Simulation summary

Q: What does rev-vdW-DF2 give for a single Pt-for-Si substitution in the terminating Co/Si plane of CoSi(100) (remark: this method missed its lab check on pure metals)?
A: The energy change on moving the impurity to this site from an equivalent site 4.4 Å below the surface is -0.71 eV.

Q: What does DFT-r2SCAN give for Si solute atom at an Cu lattice site, coherent TB on (111), in Cu (Fm-3m, No. 225) (remark: not checked against measurements)?
A: The ΔE_seg (site adjacent to the fault plane, nearest position, negative = segregation favored) is -0.070 eV.